First-principles data

CsCdAs, (100) film, about 9 Å thick (on the ordered crystal's own axes), with Bi for the outermost As by HSE06 → computed smallest direct gap 0.603 eV